PBEsol run on BeZnGe2N4 (space group No. 82) finished: bulk modulus = 191 GPa